First-principles data

We ran r²SCAN+U on Cu2BeO2 (I4/mmm) and found that its rigidity modulus is 26 GPa and its E is 71 GPa.
We ran r²SCAN+rVV10 on Hf6Pt7S28Sn (R-3) and found that its rigidity modulus is 23 GPa and its E is 58 GPa.
When O4RuTi (Cmmm) is calculated with r2SCAN, the rigidity modulus is 110 GPa and the E is 288 GPa.
We ran r²SCAN+rVV10 on AlMnSi (P4/nmm) and found that its rigidity modulus is 160 GPa and its E is 375 GPa.
When N2O5Zr4 (P1) is calculated with r2SCAN, the rigidity modulus is 80 GPa and the E is 213 GPa.
We ran PBEsol on BaZnP2Se6 (P21) and found that its rigidity modulus is 7 GPa and its E is 20 GPa.
We ran r²SCAN+U on CrF6Ga (Imma) and found that its rigidity modulus is 44 GPa and its E is 109 GPa.
When NiPb4S4 (P-43m) is calculated with r2SCAN, the rigidity modulus is 11 GPa and the E is 31 GPa.
We ran r2SCAN on B6Mg4O12Te (I-43m) and found that its rigidity modulus is 75 GPa and its E is 196 GPa.
We ran r2SCAN on half-Heusler AuMgSn and found that its rigidity modulus is 30 GPa and its E is 80 GPa.
When ZnAlNOF6 (Pnma) is calculated with r²SCAN+rVV10, the rigidity modulus is 29 GPa and the E is 68 GPa.
We ran r²SCAN+U on Ga3MnO6 (P1) and found that its rigidity modulus is 89 GPa and its E is 234 GPa.